Simulation summary

wurtzite BeO doped with 25% Zn on the cation sites, zero pressure, single Be36Zn12O48 SQS realization, uniform (no nucleation or domain walls) switching through the layered hexagonal structure by DFT-LDA => switched charge density along c divided by two (P_s) 114.2 μC/cm²
Pca2₁ ZrO2, (101) thin film, -1% biaxial misfit strain, collective polarization reversal with the roles of the polar and spacer layers interchanged by r2SCAN meta-GGA (remark: not checked against measurements) => switched charge density along c divided by two (P_s) 54.2 μC/cm²
vacancy-compensated Mg-doped wurtzite AlN (Mg on 18.8% of cation sites, vacancies on 6.25% of N sites), zero pressure, single Al39Mg9N45 SQS realization, uniform (no nucleation or domain walls) switching through the layered hexagonal structure by DFT (PBEsol) => switched charge density along c divided by two (P_s) 110.3 μC/cm²
vacancy-compensated Mg-doped wurtzite AlN (Mg on 6.25% of cation sites, vacancies on 2.08% of N sites), zero pressure, single Al45Mg3N47 SQS realization, uniform (no nucleation or domain walls) switching through the layered hexagonal structure by DFT-LDA => switched charge density along c divided by two (P_s) 128.4 μC/cm²
(Ga, Gd)-codoped w-AlN with Ga on 16.7% and Gd on 16.7% of cation sites, zero pressure, single Al32Ga8Gd8N48 SQS realization, uniform (no nucleation or domain walls) switching through the layered hexagonal structure by DFT (PBEsol) => switched charge density along c divided by two (P_s) 120.5 μC/cm²
wurtzite GaN with Gd on 33.3% of the cation sites, (0001) film at +2% biaxial strain, one quasi-random Ga32Gd16N48 cell, uniform polarization reversal through the layered hexagonal structure by r2SCAN meta-GGA => switched charge density along c divided by two (P_s) 97.8 μC/cm²